DFT results

chalcostibite copper antimony disulfide by r²SCAN+SOC => calculated widest gap near the Fermi level 0.936 eV, calculated gap between filled and empty levels 0.936 eV; vs expt.: band gap = 1.5 eV
LaPt2Ge (space group Pnma), (100) surface, 3.8 Å film by PBEsol => work function 3.7 eV
Sr4In2Ga (space group R-3m), (10-11) surface, 4.8 Å film by PBEsol => density of states within about 0.2 eV of the Fermi level 1.603 states/eV per atom
NiMgSi (space group Pnma, No. 62), (110) surface, 10.1 Å thick by LDA => calculated band gap 0.0 eV
β-zirconium monosilicide (space group Cmcm, No. 63), Zn substitutional on Si (Zn_{Si}), substitution level 1/12 by PBEsol => substitution energy 1.0 eV
RuHf2Si2 (space group C2/m, No. 12) by PBEsol => volume 16 Å³/atom
Sn2Si5 (space group P1, No. 1), Al substitutional on Si (Al_{Si}) (site 10 of 10), substitution level 1/20 by TM => density of states within about 0.4 eV of the Fermi level 0.127 states/eV per atom
ordered Ru2Si2.25Ge0.75 (space group C2, No. 5) by PET-MAD-S 1.6 (machine-learned potential) (remark: doubtful: the cell and its end members may not have kept one structure) => energy of mixing from Ru2Ge3 and Ru2Si3 in the P-4c2 structure 17.89 meV/atom